When orthorhombic HfZr2Pt3Sn3 (space group Amm2) is calculated with PET-OMAD-S (machine-learned potential), the lowest zone-center optical phonon frequency (negative if imaginary) is 35.85 cm^-1. When orthorhombic Sr2Ag (space group Pnnm) (at 1 GPa) is calculated with PET-OMat-S (machine-learned potential), the lowest zone-center optical phonon frequency (negative if imaginary) is 40.87 cm^-1. When rhombohedral ordered Ga0.8Al0.2P0.2As0.8 (space group R3m) (-1.5% biaxial strain in the (0001) plane) is calculated with PBEsol, the lowest zone-center optical phonon frequency (negative if imaginary) is 44.48 cm^-1. When Cs3PS3 (space group R3m) is calculated with r²SCAN, the lowest zone-center optical phonon frequency (negative if imaginary) is 40.47 cm^-1, the direction-averaged optical dielectric constant is 3.685, the static refractive index n(0) averaged over directions is 1.920 and the optical anisotropy Δn (ne − no) is -0.077. When Pt3In (space group I4/mmm) is calculated with PBEsol, the lowest zone-center optical phonon frequency (negative if imaginary) is 77.71 cm^-1. We ran r²SCAN on TiNiGa (space group I4mm) and found that its lowest zone-center optical phonon frequency (negative if imaginary) is 186.7 cm^-1, its phonon contribution to the basal-plane electrical resistivity at 300 K is 57.91 μΩ·cm, its phonon-limited electrical resistivity ρc at 300 K is 35.49 μΩ·cm, its λ is 0.648 and its electronic MFP λe (T = 300 K) is 3.133 nm. When In4N3As (space group P3m1) is calculated with r²SCAN, the lowest zone-center optical phonon frequency (negative if imaginary) is 36.24 cm^-1. When tetragonal ZrRhAg2 (space group I4/mmm) is calculated with SevenNet-l3i5 (machine-learned potential), the lowest zone-center optical phonon frequency (negative if imaginary) is 40.90 cm^-1.